Simulation summary

We ran r²SCAN on W3HfRb2O12 in R-3m and found that its formation energy per atom is -2.60 eV atom⁻¹.